| crystal | space group | system | functional | remark | ¹³C isotropic hyperfine parameter a_iso [MHz] | ¹³C anisotropic hyperfine parameter b (A∥ = a + 2b) [MHz] | Voronoi spin population of the atom [electrons] |
|---|---|---|---|---|---|---|---|
| α-quartz SiO2 | P3221 | C on Si's site next to a vacancy of Si, charge -3, spin 1/2, about C1 symmetry, nucleus: C with 3 O at 1.20 to 1.35 Å, part of the defect, 6.07 Å from the atom with the most spin | PBEsol on HSE06 geometries | HSE06, which gave the structure, may spread the hole too far | 0.00 | 0.06 | 0.000 |